Simulation summary

| Compound | Symmetry | Functional | Result |
|---|---|---|---|
| Y6C3Se2 | C2/m | DFT-r2SCAN | nearest-neighbour bond length d(Y–C) 2.48 Å; nearest-neighbour bond length d(Y–Se) 2.91 Å |
| GaSr4Sb4 | P42/nmc | r²SCAN+rVV10 | Fermi-level density of states 0.47 per eV per atom |